According to r²SCAN, Hf₉AlSi₄ [Fmmm] has a cell volume per atom of 18 Å^3/atom.
According to r²SCAN, B₁₄₄O₂₃S [P3m1] (nonmagnetic calculation) has a cell volume per atom of 7 Å^3/atom.
According to r2SCAN+rVV10, Al₁₂O₁₇ [Cmcm] has a cell volume per atom of 11 Å^3/atom.
At the r²SCAN level, ScGaN2 [Pna21] shows a cell volume per atom of 13 Å^3/atom.
According to r²SCAN, Lu₆WO₁₂ [R3̄] has a cell volume per atom of 13 Å^3/atom.
At the r2SCAN+rVV10 level, Zn₂InAsTe₂ [Pmn2₁] shows a cell volume per atom of 28 Å^3/atom.
At the r²SCAN level, KNaBa₂B₁₂Se₂ [C222₁] shows a cell volume per atom of 15 Å^3/atom.
At the GGA-PBEsol level, KSc₈B₁₂ [Pmma] shows a cell volume per atom of 14 Å^3/atom.
At the r²SCAN level, Ni₅Pt₃ [R3̄m] shows a cell volume per atom of 13 Å^3/atom.
According to r²SCAN, Sn₂Ir₃O₁₀ [Cmmm] has a cell volume per atom of 11 Å^3/atom.
According to r2SCAN+rVV10, Li3InGa2O6 [C2/m] has a cell volume per atom of 9 Å^3/atom.
At the r²SCAN level, La8Pd8Sn4H [Amm2] shows a cell volume per atom of 24 Å^3/atom.